{"compound": "Cr2NiB2", "space_group": "P4/mbm", "method": "r²SCAN", "g(E_F) [per eV per atom]": 0.69}
{"compound": "YMg₂Au₈", "space_group": "C2/m, No. 12", "method": "r²SCAN", "partial DOS of Y 4d states at E_F per eV and Y atom": 0.47, "partial DOS of Au 5d states at E_F per eV and Au atom": 0.054}